DFT results

Formula & Space group & Theory & Remark & Formation enthalpy [eV/atom] & measured \\
\hline
IrSeBr & Pmmn & r2SCAN+D3(BJ) & - & -0.43 & - \\
Li2ScGaSe2Te2 & P1 & GGA-PBEsol & - & -0.91 & - \\
MgSn2Bi2 & R-3m & r2SCAN+D3(BJ) & doubtful: it includes the strain energy of another functional's geometry & 0.00 & - \\
β-molybdenum digermanide & I4/mmm & PET-OMAD-S (machine-learned potential) & - & -0.24 & - \\
Pb3Hg3S4Te2 & P3m1 & GGA-PBEsol & - & -0.19 & - \\
SrFeRuO6 & P-31m & r²SCAN & - & -1.66 & - \\
TiRhCu2Ni2 & Imm2 & HSE06 & - & -0.15 & - \\
wurtzite-stannite CZGeSe & - & rVV10 & - & -0.33 & - \\
HgS & P63/mmc & PET-MAD-S 1.6 (machine-learned potential) & doubtful: it includes the strain energy of another functional's geometry & 0.00 & HgS (α (cinnabar), P3121): formation enthalpy = -58.2 kJ/mol (298 K) \\
ZnSi2O5 & C2/c & MACE-MPA-0 (machine-learned potential) & - & -2.50 & - \\
Y2MgAl & P4/mmm & GGA-PBEsol & - & -0.29 & - \\
PuIn3 & P4/mmm & MACE-MPA-0 (machine-learned potential) & not the ground state & -0.29 & - \\